| Crystal | Space group | System | Theory | Remark | Result |
|---|---|---|---|---|---|
| NbH (001) | I4/mmm, No. 139 | d_slab = 7.9 Å | PBEsol | - | specific surface energy 2.69 J/m² |
| AlIn3Sb4 | P-43m | - | PET-OMAD-S+D3(BJ) (machine-learned potential) | - | shear sound speed (polycrystalline) 1.982 km s⁻¹; elastic Debye temperature θD 207.9 K |
| GaAlInP3 | P3m1, No. 156 | zinc substituting for aluminum, 1 out of 4 | PBE+D3(BJ) | doubtful: it includes the strain energy of another functional's geometry | substitution energy 1.30 eV |
| NbFeSb (110) | F-43m, No. 216 | d_slab = 10.4 Å | r²SCAN | - | work function φ 4.09 eV |
| Sn3GeO8 | Pmmm, No. 47 | neutral vacancy on the oxygen sublattice (site 3 of 4), 24 atoms per supercell | r²SCAN | - | mean radial shift ⟨Δr⟩ of the defect's first neighbours (negative if inward) -0.062 angstrom; largest displacement of a host atom 0.306 angstrom |
| HfGeO4 | Cmmm, No. 65 | neutral interstitial lithium atom, 24-atom cell, μi = μi(pure element) | PBE | - | formation enthalpy -0.53 eV |
| Nb2AsP (010) | Cm, No. 8 | d_slab = 8.5 Å | LDA | - | work function φ 4.41 eV |
| Sc4InN5 (110) | I4/mmm, No. 139 | d_slab = 4.5 Å | PBEsol | - | E_vac − E_VBM 3.75 eV |
| Au2CuSn | P4mm | (110) surface, 10.1 Å film | PET-OMAD-S (machine-learned potential) | - | specific surface energy 0.56 J/m² |
| K3NaIn4Te8 | P422, No. 89 | - | PBEsol+D3(BJ) | doubtful: it includes the strain energy of another functional's geometry | mixing energy relative to KInTe2 and NaInTe2 in the I4/mcm structure 2.621 meV per atom |
| In3GaSe4 | Cm, No. 8 | lead substituting for gallium, +1% (10-10) epitaxial strain, dopant fraction 1/4 | PBE+D3(BJ) | doubtful: the moment doesn't fit the electron count, so bands are partly filled on this k-mesh | net spin magnetization integrated over the cell 0.630 μB; maximum spin magnetic moment on a single atom 0.063 μB |
| BaIrAgIn2 | I4mm, No. 107 | - | PBEsol | - | unit-cell parameter a 4.538 angstrom; c-axis length 11.83 angstrom |